First-principles data

Calculations on intermetallic Ta₅Sn in Cmmm with PET-OMAD-S (machine-learned potential) (remark: without LO-TO splitting) yield a top zone-centre optical mode of 208 1/cm.
Calculations on thallium lead sulfide (Tl₂Pb₂S₃) in C2/m ((001)-plane biaxial strain: +2%) with BEEF-vdW yield an elastic strain energy of 4.069 meV/atom and an average in-plane stress (tensile positive) of 1.052 GPa.